With r²SCAN+rVV10 shifted to the HSE06 gap, we obtain for DyI6Na3 (C2, no. 5) (remark: 4f levels left out) a photon energy hν at the 1 per micron onset of direct absorption of 4.52 eV, a theoretical absorption threshold measured from the band-gap energy of 0.22 eV, a photon energy hν at the 10 per micron onset of direct absorption of 4.66 eV, a direct absorption coefficient at 589 nm of 0.00 per μm and a limiting efficiency of a 0.5-micrometre-thick solar cell based on the direct absorption spectrum of 0.0 %.

Calculations on Cd2O6SrU (R3, no. 146) with r²SCAN shifted to the HSE06 gap yield a photon energy hν at the 1 per micron onset of direct absorption of 3.90 eV, a theoretical absorption threshold measured from the band-gap energy of 0.08 eV, a photon energy hν at the 10 per micron onset of direct absorption of 4.61 eV, a direct absorption coefficient at 589 nm of 0.00 per μm and a limiting efficiency of a 0.5-micrometre-thick solar cell based on the direct absorption spectrum of 0.1 %.

Calculations on CaScBO4 (P21/m) with r²SCAN shifted to the HSE06 gap yield a photon energy hν at the 1 per micron onset of direct absorption of 5.62 eV, a theoretical absorption threshold measured from the band-gap energy of 0.25 eV, a photon energy hν at the 10 per micron onset of direct absorption of 6.65 eV, a direct absorption coefficient at 589 nm of 0.00 per μm and a limiting efficiency of a 0.5-micrometre-thick solar cell based on the direct absorption spectrum of 0.0 %.

With r²SCAN+rVV10 shifted to the HSE06 gap, we obtain for Cl6GeSnTl2 (Cm, no. 8) a photon energy hν at the 1 per micron onset of direct absorption of 3.73 eV, a theoretical absorption threshold measured from the band-gap energy of 0.06 eV, a photon energy hν at the 10 per micron onset of direct absorption of 4.02 eV, a direct absorption coefficient at 589 nm of 0.00 per μm and a limiting efficiency of a 0.5-micrometre-thick solar cell based on the direct absorption spectrum of 0.5 %.

With r²SCAN shifted to the HSE06 gap + SOC, we obtain for Ag2Cl6MgPb (R3, no. 146) a photon energy hν at the 1 per micron onset of direct absorption of 3.98 eV, a theoretical absorption threshold measured from the band-gap energy of 0.11 eV, a photon energy hν at the 10 per micron onset of direct absorption of 4.37 eV, a direct absorption coefficient at 589 nm of 0.00 per μm and a limiting efficiency of a 0.5-micrometre-thick solar cell based on the direct absorption spectrum of 0.0 %.

Calculations on Cs2AgMg2F7 (I4/mmm) with r²SCAN shifted to the HSE06 gap yield a photon energy hν at the 1 per micron onset of direct absorption of 6.30 eV, a theoretical absorption threshold measured from the band-gap energy of 0.80 eV, a photon energy hν at the 10 per micron onset of direct absorption of 7.62 eV, a direct absorption coefficient at 589 nm of 0.00 per μm and a limiting efficiency of a 0.5-micrometre-thick solar cell based on the direct absorption spectrum of 0.0 %.

With r²SCAN+rVV10 shifted to the HSE06 gap, we obtain for barium thiosilicate (Ama2, no. 40) a photon energy hν at the 1 per micron onset of direct absorption of 4.36 eV, a theoretical absorption threshold measured from the band-gap energy of 0.27 eV, a photon energy hν at the 10 per micron onset of direct absorption of 4.71 eV, a direct absorption coefficient at 589 nm of 0.00 per μm and a limiting efficiency of a 0.5-micrometre-thick solar cell based on the direct absorption spectrum of 0.0 %.

Calculations on F6InSbV (P3, no. 143) with r²SCAN+U+rVV10 shifted to the HSE06 gap yield a photon energy hν at the 1 per micron onset of direct absorption of 3.00 eV, a theoretical absorption threshold measured from the band-gap energy of 0.30 eV, a photon energy hν at the 10 per micron onset of direct absorption of 4.38 eV, a direct absorption coefficient at 589 nm of 0.00 per μm and a limiting efficiency of a 0.5-micrometre-thick solar cell based on the direct absorption spectrum of 4.3 %.